DFT results

Within HSE06+D3, C₃H₉ClGe (P2₁/m) (at 4 GPa) is found to have a calculated minimum direct band gap of 7.067 eV and a hole effective mass (harmonic mean over directions) of 1.359 m0.